Formula, Case, Theory, Remark, Bond dissociation enthalpy at 298 K [kJ mol⁻¹]
gas-phase reaction Ga(OAc)3 → Ga(OAc)2 + OAc, -, CCSD(T)//PBE0-D3(BJ), not checked against measurements; the program warned about an electronic state, 461.8
the gas-phase reaction GaCl2(O2CH) → GaCl2 + O2CH, -, CCSD(T)//PBE0-D3(BJ), not checked against measurements; a large T1 diagnostic; the program warned about an electronic state, 457.2
gas-phase reaction Cu(dmamp) → Cu + dmamp, dmamp: 1-dimethylamino-2-methyl-2-propoxo, CCSD(T)//PBE0-D3(BJ), not checked against measurements; the program warned about an electronic state, 348.6